r²SCAN run on HfZrRuPtSnTe [Pmm2], (010) facet finished: γ_surf = 1.65 J/m²
HSE06 run on GeSb2Te4 (GST124) [Pnma] finished: theoretical band-gap energy = 0.26 eV
HSE06+D3 run on RhB [F-43m] finished: volume per atom = 11.9 Å^3/atom
HSE06 run on FePS3 (iron phosphorus trisulfide) [C2/m] finished: theoretical E_g^dir = 2.84 eV